First-principles data

Crystal & Symmetry & Case & Theory & Remark & Result & measured \\
\hline
Li3 P1 S2 Se2 & Fmm2 & -4.5% axial strain along [001] at fixed cross-section & HSE06@PBE & - & theoretical E$_{gap}$ 2.59 eV & - \\
Co1 Fe6 Pd1 & Amm2 & - & EAM (force field) & without LO-TO splitting & highest optical phonon frequency at Γ 313 1/cm & - \\
Al1 Ga1 La2 O6 & P4/mmm & - & LDA & - & unit-cell edge length a 3.789 Å; c-axis lattice parameter 7.578 Å; density 7.183 g/cm^3; average nearest-neighbour interatomic distance 2.033 Å & - \\
MgSnO2 & P42mc & - & PBE & - & V/N 19.0 A^3/atom & - \\
Ba1 Ca1 Hf2 O6 & P4/mmm & - & HSEsol & - & theoretical E$_{gap}$ 5.19 eV & - \\
C1 Hf1 N1 V1 & R3m & ε$_{biax}$ = -1% in the (0001) plane & WC & - & V/N 10.2 A^3/atom & - \\
ordered In$_{0.5}$Al$_{0.5}$P & P3m1 & in the InGaP$_2$ lattice & PBEsol & - & hole effective mass (harmonic mean over directions) 0.254 m_e & - \\
ordered Ge$_{0.75}$Si$_{0.25}$ & P$\bar{4}$m2 & +1.5% shear deformation between [100] and [001] & PBEsol & - & lowest optical-branch frequency at the BZ center (negative for an imaginary mode) 81.33 1/cm & - \\
ordered Sn$_{0.5}$Ge$_{0.5}$C & Cm & biaxially strained by +1% in the (001) plane, cell otherwise fixed & r2SCAN & - & CBM effective mass 0.18 m_e & - \\
Ga5B2N7 & R3m & - & PBEsol & - & theoretical E$_{gap}$ 2.46 eV & - \\
HfO2 & P42/nmc & - & PBE & - & bulk modulus B$_0$ 180 GPa & HfO2 (PbCl2 type, Pnma): bulk modulus 340 GPa \\
Hg4 S1 Se1 Te2 & Cm & - & PBE & - & ΔE$_f$ -0.15 eV/atom & - \\